Q: What does RPBE at r2SCAN's lattice give for C on Si's site next to S on Si's site in diamond cubic Si [Fd-3m] (charge +1, C3v symmetry)?
A: The average distance between the defect C and its 3 neighbouring Si atoms in a supercell of 64 lattice sites sampled at a single k-point is 1.906 Å and the average distance between the defect S and its 3 neighbouring Si atoms in a supercell of 64 lattice sites sampled at a single k-point is 2.319 Å.

Q: What does rev-vdW-DF2 give for CH₂CHCH₂ on Co/Si-terminated CoSi(100) with 15.4 preadsorbed Si atoms per nm² (1.17 nm² cell) (remark: the surface itself rearranges; the layer rearranges into a higher form than its reference, and a lower one may exist)?
A: The minimum adsorbate–surface C–Si distance is 1.91 Å, the largest C-H bond length inside the adsorbate is 1.11 Å and the largest C-C bond length inside the adsorbate is 1.55 Å.

Q: What does r2SCAN+rVV10 give for a single Mo adatom on W(110) with Pd in a quarter of its top layer (remark: not checked against measurements; the added element's arrangement is assumed)?
A: The lowest-barrier direction's hop activation energy is 1.295 eV and the E_a for exchange with a surface atom is 1.050 eV.

Q: What does scalar-relativistic r2SCAN give for the Ge + Ir system (two neutral atoms in free space) (lowest electronic state found)?
A: The E(HOMO) at a distance of 0.35 Å is -3.45 eV, the E(HOMO) at a distance of 0.4 Å is -3.80 eV, the E(HOMO) at a distance of 0.45 Å is -3.91 eV, the E(HOMO) at a distance of 0.5 Å is -3.32 eV, the E(HOMO) at a distance of 0.6 Å is -3.00 eV and the E(HOMO) at a distance of 0.7 Å is -3.28 eV.

Task: estimate the PBEsol on rescaled r2SCAN geometries (VASP) result for Ti solute atom at an Ge lattice site, coherent TB on (111), in cubic germanium [Fd-3m] (charge 0, relative to its site in the bulk) (remark: not checked against measurements).
Answer: segregation energy in a hexagonally stacked layer 1.2 Å from the fault centre -0.131 eV and E_site at d = 2.1 Å from the fault center (cubic layer) -0.067 eV

Task: estimate the r2SCAN result for an H on metal at an O vacancy holding two H (charge 0) in amorphous indium gallium zinc oxide with an atomic ratio of In:Ga:Zn = 3:1:1 (remark: such values missed their lab check, which had only other elements; a learned potential made the glass).
Answer: ²H C_Q magnitude (mean of 8 sites) 0.067 MHz, ²H C_Q magnitude (min. of 8 sites) 0.058 MHz, unsigned quadrupolar coupling C_Q of the ²H nucleus, greatest value among 8 sites 0.076 MHz and 1σ scatter of absolute ²H C_Q values over 8 sites 0.007 MHz

Q: What does HISS + transition-state theory with a kT/h prefactor give for an N dangling bond (backed by two Si and one Ga) near the interface of Si3N4 on the polar faces of GaN (1.5 Å into the amorphous Si3N4 from interface 1, the Ga face, (0001), of GaN against Si3N4, total charge 0, reaction: N-H → bare N + H on a nearby anion) (remark: one path at one site in one model; not checked against measurements)?
A: The log10(k_f/s⁻¹) with zero-point energy correction at 125 °C is 8.6, the log10(k_f/s⁻¹) with zero-point energy correction at 400 °C is 10.6, the log10 of the ZPE-corrected reverse rate constant in s⁻¹ at 125 °C is 9.8 and the log10 of the ZPE-corrected reverse rate constant in s⁻¹ at 400 °C is 11.3.

Task: estimate the HSE06 result for Sn on In's site next to a vacancy of In in bixbyite In2O3 [Ia-3] (in the lowest form on its migration path) (remark: a rival form or path lies close; not checked against measurements).
Answer: lowest of the three principal elastic dipole components, charge -2, Fermi level pinned to the VBM (positive = lattice dilation) 1.3 eV, second-largest principal value of the elastic dipole tensor P_ij at q = -2 with the Fermi level at the valence band edge (positive sign for expansion) 3.4 eV and largest principal value of the elastic dipole tensor in charge state -2 with the Fermi level at the VBM (positive for lattice expansion) 8.2 eV

Task: estimate the ωB97M-V//ωB97X-D3(BJ) result for the capture of a free electron by vapor-phase TiF₂(OH)₂ with dissociation to TiF₂(OH)⁻ + OH (remark: not checked against measurements).
Answer: thermochemical threshold E_th(0 K) 3.69 eV

Task: estimate the r2SCAN on HSE06 geometries result for a substitutional O impurity at the N site (O_{N}) in zinc-blende boron nitride (charge 0, spin 1/2, about Td symmetry, nucleus: N with 4 B at 1.56 to 1.57 Å, 3.88 Å from the atom with the most spin, mean of 12 alike) (remark: this charge is never the stable one; may not be the lowest state of this charge; not fully relaxed; the cell is far too small for this state; in a test radical the isotropic part was over 25% off the all-electron value).
Answer: ¹⁴N isotropic hyperfine coupling constant 12.1 MHz and ¹⁴N anisotropic hyperfine constant b (A∥ = a + 2b) 0.01 MHz

Q: What does ωB97M-V/SMD//B3LYP-D4 with 12 explicit outer waters give for the aqueous equilibrium C3H11N2⁺ ⇌ C3H10N2 + H⁺ (ligand, in any protonation state: 1,3-diaminopropane) (remark: the method's mean absolute error on like measurements is 1.1 log units)?
A: The ionisation constant pKa at 25 °C is 9.7 and the standard molar Gibbs energy of reaction at 25 °C is 55.4 kJ mol⁻¹.

Q: What does HSE06 give for Al on Zr's site in HfZrO4 [Cmmm]?
A: The Al–O nearest-neighbour bond length for charge +3 is 1.73 Å, the Δr(Al) from the lattice site, q = +3 is 0.57 Å, the Al–O nearest-neighbour bond length for charge +2 is 1.79 Å, the Δr(Al) from the lattice site, q = +2 is 0.36 Å, the Al–O nearest-neighbour bond length for charge +1 is 1.83 Å and the Δr(Al) from the lattice site, q = +1 is 0.29 Å.

Q: What does ωB97M-V//PBE0-D3(BJ) give for the gas-phase reaction B(iPr)Cl2 → BCl2 + iPr (remark: not checked against measurements)?
A: The BDE at 298 K is 420.6 kJ mol⁻¹, the reaction Gibbs free energy at 298 K and 1 bar is 366 kJ mol⁻¹, the reaction Gibbs free energy at 500 K and 1 bar is 328 kJ mol⁻¹ and the reaction Gibbs free energy at 700 K and 1 bar is 290 kJ mol⁻¹.

Task: estimate the LAK on r2SCAN geometries result for an O atom (bonded to 3 In and 1 Zn at 2.00 to 2.32 Å) in amorphous In-Ga-Zn oxide (In:Ga:Zn = 4:2:3) (defect-free, quenched sample 5) (remark: such values missed their lab check; a learned potential made the glass).
Answer: ¹⁷O quadrupole coupling constant (C_Q) 2.94 MHz

Task: estimate the LAK on r2SCAN geometries result for an In atom (bonded to 6 O; 3.88 Å from the defect) at an O vacancy holding one H (charge +1; as H on metal; the missing O was bonded to 4 In and 1 Zn; nearest metals Zn at 1.9 Å, In at 2.4 Å, In at 2.6 Å, In at 2.8 Å and In at 2.8 Å) in In-Zn-O in the amorphous phase (In:Zn at. ratio 5:1) (remark: such values missed their lab check, which had only other elements; a learned potential made the glass).
Answer: ¹¹⁵In NMR quadrupolar coupling parameter C_Q 168 MHz

Q: What does HSE06 give for a substitutional Ba impurity at the Hf site (Ba_{Hf}) in monoclinic hafnium oxide (net spin 1 μB at charge -1 and 0 μB at charge -2) (remark: one charge is never the lowest (negative U); the host also self-traps holes; from an extrapolated curve; such barriers missed their lab check, and real ones can be far lower)?
A: The classical barrier to hole trapping by the defect in charge state -2, from configuration-coordinate curves is 0.05 eV.